DFT results

compound & symmetry & case & method & remark & result \\
\hline
Si-terminated IrSi(011) slab with one In atom substituted for Si in its uppermost atomic plane & - & axis convention b < a < c & RPBE on rescaled rev-vdW-DF2 geometries & the same calculation in rev-vdW-DF2 missed its lab check on pure metals; reference state: a whole plane shifted sideways, so it may depend on the slab's size & solute segregation energy (zero at the corresponding site 4.5 Å deep, negative where this site is more stable) -1.42 eV \\
(H$_2$)_i in a-InGaZnO$_4$ & - & mean of void-adjacent sites & r²SCAN + transition-state theory & a learned potential made the glass; not checked against measurements & log10 rate constant (s⁻¹) for the lowest-barrier conversion of H$_2$ into one metal-bound H and a hydroxyl, q = 0, T = 100 °C 6.1; log10 rate constant (s⁻¹) for the lowest-barrier conversion of H$_2$ into one metal-bound H and a hydroxyl, q = 0, T = 250 °C 7.8; log10 rate constant (s⁻¹) for the lowest-barrier conversion of H$_2$ into one metal-bound H and a hydroxyl, q = 0, T = 400 °C 8.7 \\
gaseous WClBr2 & - & name: dibromochlorotungsten & ωB97M-V//ωB97X-D3(BJ) & the doublet is spin-contaminated, so the true gap may differ much & doublet–quartet electronic energy gap (E$_D$ − E$_Q$) 0.50 eV \\
MoBr* + H* -> Mo* + HBr* on molybdenum(111) & - & - & optB88-vdW//rev-vdW-DF2 & this method puts whole depositions too far uphill & surface reaction energy ΔE, each adsorbate in its own cell 2.53 eV \\
NaGe6As6 & C2/m & r2SCAN structure, axes b < c < a & r²SCAN + spin-orbit coupling & - & average carrier speed at the Fermi level 4.63 ×10⁵ m/s \\
a-Si$_3$N$_4$ surface model with 4.3 NH$_2$ sites and 4.3 NH sites per nm² & - & etch step (*N)3Si(NH2) + HF(g) + H2O(g) → (*N)3SiF + H2O(g) + NH3(g) (HF replacing NH2, with H2O as the proton's relay), Si site with initial Si-N bond lengths of 1.72, 1.75, 1.77 and 1.77 Å, cleavage of the 1.72 Å bond, 1.16 nm² surface cell & HSE06-D3(BJ)//r²SCAN+rVV10 & r2SCAN+rVV10 missed its lab check on barriers; a barrierless path may exist; a higher saddle may lie on the way; its edge-sharing tetrahedra may be unusually reactive; one patch of a glass that a learned potential made; one site of one small amorphous model; the saddle covers only a later part of the step; the surface is metastable, as it has a lower form & energy barrier from the adsorbed reactants to the transition state 1.07 eV; transition state energy E$_{TS}$ referenced to the free reactants -0.53 eV; maximum energy increase from any state to any later state along the reaction path, counting desorption 1.07 eV \\
bare GaAs(110) surface & - & O atom (in O2; bonded to O, and to As of the surface) of reacted O3 (split into O2 (on As and Ga) and O (on Ga)), surface concentration Γ = 0.74 nm⁻² & r²SCAN+rVV10 & other products may be lower & oxygen–oxygen bond length 1.50 Å; O–As bond length to the surface 1.87 Å; vertical offset Δz from the highest non-H atom of the pre-adsorption surface 2.0 Å \\
oxygen vacancy near the a-ZrO$_2$/a-Al$_2$O$_3$ interface & - & mixed Al/Zr coordination (1 Al, 2 Zr), 0.1 Å inside a-Al$_2$O$_3$ from interface 1 & TASK & one site in one model; shallow levels aren't counted; the defect moves or rebonds away from this site; a lower structure may be missing & equilibrium charge state for E$_F$ = E$_{VBM}$ of a-ZrO$_2$ 2 e; thermodynamically stable charge state for E$_F$ at the a-ZrO$_2$ CBM 1 e \\
reaction Al(Me-amd)* → Al* + Me-amd* on Al-terminated θ-CuAl2(001) & - & Me-amd: N,N'-dimethylacetamidinate & optB88-vdW//rev-vdW-DF2 & the same calculation in rev-vdW-DF2 missed its lab check & barrier height from the adsorbed reactant to the transition state 0.41 eV \\
(2×1) Si(001) with H termination everywhere else & - & band of the Ge-H stretch of GeH bonded to Ge and two Si (one mode per cell) at the reacting site after the step SiH4(g) → SiH3* + H* (at the two atoms of one dimer (bare Ge and bare Ge)), 2.4 nm² per periodic cell & rev-vdW-DF2 & not checked against measurements; the product may have lower forms & IR intensity per cell with the field normal to the surface 23 km/mol \\
AlN & - & O–Zn complex (ON–ZnAl), ground-state structure at each charge state q & DD-r²SCAN & not checked against measurements & lowest eigenvalue of the elastic dipole tensor in charge state +1, with the Fermi level at the VBM (positive for lattice expansion) 1.8 eV; intermediate principal value of the elastic dipole tensor (positive = expansive) for charge state +1, Fermi level at the VBM 2.7 eV; maximum eigenvalue of the elastic dipole tensor P$_{ij}$ for q = +1 and E$_F$ = E$_{VBM}$ (positive = expansive) 7.0 eV \\
chlorine loss from adsorbed SiCl$_3$OCH(CH$_3$)$_2$ (SiCl$_3$OCH(CH$_3$)$_2$* → SiCl$_2$OCH(CH$_3$)$_2$* + Cl*) on the Si/Ti-terminated C54-TiSi$_2$(131) slab with bulk axes a < b < c & - & - & rev-vdW-DF2 & - & breaking Si-Cl bond distance at the TS 2.17 Å; ν$_{imag}$ of the transition state (magnitude, slab frozen) 122 cm^-1; total net Bader charge of the adsorbed species in the TS geometry -0.30 e; ZPE(TS) − ZPE(reactant state) -0.02 eV \\